Crystal; Space group; System; Functional; Remark; Result
Mg2Ti3O8; P63mc; interstitial H; DD-RSH-CAM; further charges may be stable; transition level below conduction band (+1/0) 0.93 eV
Pb2ZrTiO6; R3m; Ni on Ti's site; r²SCAN with HSE06 band edges; this method failed its lab check on such levels; transition level below conduction band (-2/-4) 0.33 eV
4H-tin disulfide; -; point defect Nb(Sn); r²SCAN+rVV10 with HSE06 band edges; -; transition level below conduction band (0/-1) 0.26 eV
tetragonal barium titanate; P4mm, tetragonal; point defect Zr(Ba); DD-RSH-CAM; "further charges may be stable; By its imaginary polar vibration the perfect crystal would distort at 0 K, and these numbers are for the undistorted form; this method failed its lab check on such levels"; transition level below conduction band (+2/+1) 0.75 eV
Na2Li(NH2)3; P4_2/m, tetragonal; vanadium substitutional on Li; r²SCAN with HSE06 band edges; further charges may be stable; transition level below conduction band (+1/0) 0.18 eV
MgTi2O2(PO4)2; P2_1/c, monoclinic; point defect H(i); DD-RSH-CAM; -; transition level below conduction band (+1/0) 2.62 eV
Li2GeO3; Cmc21; C on O's site, site 4a at 0 0.37 0.86; r²SCAN with HSE06 band edges; further charges may be stable; transition level below conduction band (-1/-2) 0.63 eV
Ca2ZnN2; I4/mmm, tetragonal; point defect Ca(i); r²SCAN with HSE06 band edges; further charges may be stable; transition level below conduction band (+1/0) 0.30 eV
Sc11Nb3O24; P1, triclinic; point defect Nb(Sc), site 1a at 0.18 0.36 0.88; DFT-HSE06; further charges may be stable; transition level below conduction band (+1/0) 0.87 eV
monoclinic zirconia; P2_1/c, monoclinic; (Ga(Zr)–Ti(Zr)) defect complex; DFT-HSE06; a level of Ga_Zr–Ti_Zr may be missing; transition level below conduction band (-2/-3) 0.09 eV
wolframite-type indium vanadate; -; interstitial vanadium; r²SCAN with HSE06 band edges; further charges may be stable; "transition level below conduction band (+5/+4) 1.13 eV; transition level below conduction band (+4/+3) 1.01 eV; transition level below conduction band (+3/+2) 0.80 eV"
Ruddlesden–Popper Sr3Ti2O7; I4/mmm, tetragonal; point defect Ti(Sr), site 4e at 0 0 0.18; r²SCAN with HSE06 band edges; further charges may be stable; transition level below conduction band (+2/+1) 0.22 eV
Pb2Ti3O8; C2/m, monoclinic; point defect Nb(Ti), site 4h at 0 0.26 0.5; DD-RSH-CAM; further charges may be stable; transition level below conduction band (+1/0) 0.77 eV
K3NaTh2O6; C2/c; Th on Na's site; r²SCAN with HSE06 band edges; -; transition level below conduction band (0/-1) 0.08 eV
Bi4V2O11; P-1; Cl on O's site, site 2i at 0.02 0.76 0.49; r²SCAN with HSE06 band edges; further charges may be stable; transition level below conduction band (+1/0) 0.49 eV
AgNb3O8; Ibam, orthorhombic; point defect O(i); r²SCAN with HSE06 band edges; further charges may be stable; transition level below conduction band (0/-2) 1.23 eV